Calculated properties

When the reaction SiH2Cl2(g) → SiHCl2* + H* (dissociative adsorption) at the two atoms of one dimer (bare Si and bare Si) on hydrogen-passivated (2×1) reconstruction of the silicon (001) surface, outside the reaction site (2.36 nm² supercell) is calculated with rev-vdW-DF2//r²SCAN+rVV10 (remark: not checked against measurements), the reactant adsorption energy (negative if bound) is -0.33 eV and the reaction energy ΔE, separated reactants → product is -2.28 eV.
When the reaction Y-O-H* + HfCl4 → Y-O-HfCl3* + HCl (next cycle's ligand exchange; following O-H* + YCp3 → O-Y(C5H5)2* + CpH and then O-Y(C5H5)2* + H2O → O-Y(C5H5)(OH)* + CpH and then O-Y(C5H5)(OH)* + H2O → O-Y(OH)2* + CpH; the grafted Y is bonded to three O and one OH of the surface) on α-cristobalite SiO2(101) with 4.9 single Si-OH groups per nm² (1.63 nm² supercell) is calculated with RPBE//r²SCAN+rVV10 (remark: not checked against measurements; a surface group had already gained or lost an atom, unlike in the equation; the starting fragment isn't quite the equation's), the reactant adsorption energy (negative if bound) is -1.25 eV, the overall reaction energy, from separated reactants to separated products is -0.01 eV, the reaction energy ΔE, separated reactants → separated products, at the most favorable site found is -0.27 eV, the ΔE_rxn from the separated reactants to the adsorbed products, prior to desorption is -0.16 eV and the E_des (product) is 0.15 eV.